Calculated properties

According to transition-state theory on optB88-vdW//r²SCAN+rVV10 (no better than guessing on published processes), the initial uptake of MoCl5 with no inhibitor on amorphous Si₃N₄ surface with 4.3 NH₂ and 4.3 NH groups per nm², as against an amorphous SiO₂ surface with 4.1 OH groups per nm² (precursor partial pressure 10 Pa) (remark: r2SCAN+rVV10 missed its lab check on sticking probabilities; first steps on ideal surfaces, not a film's selectivity; one patch of a glass that a learned potential made; the slab has a lower form; this approach missed its lab check on selectivity; uptake on Si3N4 may be too high; uptake on SiO2 may be too low) has a log10 of the uptake rate on Si3N4 over that on SiO2 (250 °C) of 0.0, a log10 of the uptake rate on Si3N4 over that on SiO2 (400 °C) of 0.4 and a log10 of the uptake rate on Si3N4 over that on SiO2 (550 °C) of 0.5.